DFT results

At the optPBE-vdW level, RuGe (C2/m) (+1% uniaxial deformation along [001]) shows a density of states within about 0.2 eV of the Fermi level of 0.724 states/eV per atom.